First-principles data

Ti3Cr3CN5 (P3m1, No. 156), neutral chromium monovacancy (VCr) (site 1 of 3), 48-atom cell
functional: r²SCAN+rVV10
remark: not the ground state
density of states within about 0.4 eV of the Fermi level: 0.370 states/eV per atom
spin polarisation near the Fermi level: 40.53 %
net spin moment of the cell: 28.21 μB
largest spin moment on one atom: 2.554 μB

Hf2WSi2(101) surface (P4/mbm, No. 127), 13.0 Å film
functional: DFT (r2SCAN)
work function: 3.81 eV

VNCl4 (P-1, No. 2), silicon replacing nitrogen (Si_{N}), 1 in 6
functional: r²SCAN+D3(BJ)
net spin moment of the cell: 3 μB

BaAgBi(100) surface (P4/nmm, No. 129), 10.0 Å film
functional: r²SCAN+D3(BJ)-ATM
ionization potential: 3.06 eV

ZnHfN2 (P3m1, No. 156), carbon replacing nitrogen (CN) (6-fold site), 1 in 18
functional: DFT (r2SCAN)
substitution energy: 3.18 eV

In2Al2BAs5 (R3m, No. 160), germanium replacing indium (GeIn) (site 2 of 2), 1 in 8
functional: r²SCAN+rVV10
remark: doubtful
substitution energy: 0.98 eV

WMo4Ge10 (Fmmm), (001) surface, 11.7 Å film
functional: HSEsol
work function: 4.30 eV

Ba3Ru2ZnO9 (P-3m1, No. 164), neutral oxygen monovacancy (VO) (next to 2 Ru), 30-atom cell
functional: r²SCAN-L
remark: doubtful: the average over energy may be far from the value at the Fermi level itself, and can even change the other way
density of states within about 0.4 eV of the Fermi level: 0.675 states/eV per atom